Calculated properties

monoclinic HfO$_{2}$ in P2$_{1}$/c, no. 14, Si atom occupying a Hf lattice site complexed with a Sr atom occupying a Hf lattice site by PBE0 (remark: some electrons of Si_Hf–Sr_Hf(-4) may be the host's own) -> transition level above valence band (-2/-4) 5.85 eV
Mg$_{4}$TeSe$_{2}$S in P$\bar{4}$m2, no. 115, F atom occupying a Te lattice site by r2SCAN+rVV10 with HSE06 band edges -> transition level above valence band (+1/0) 1.73 eV, transition level below conduction band (+1/0) 1.13 eV, transition level above valence band (0/-1) 2.36 eV, transition level below conduction band (0/-1) 0.50 eV
2H-ZnS, S-on-Zn antisite defect by DD-RSH-CAM -> transition level above valence band (0/-1) 2.46 eV, transition level below conduction band (0/-1) 1.70 eV, transition level above valence band (-1/-2) 2.92 eV, transition level below conduction band (-1/-2) 1.23 eV
BeCN$_{2}$ in I$\bar{4}$m2, no. 119, Si atom occupying a N lattice site by r2SCAN with HSE06 band edges -> transition level above valence band (+3/+2) 0.50 eV, transition level below conduction band (+3/+2) 4.51 eV, transition level above valence band (+2/+1) 0.90 eV, transition level below conduction band (+2/+1) 4.11 eV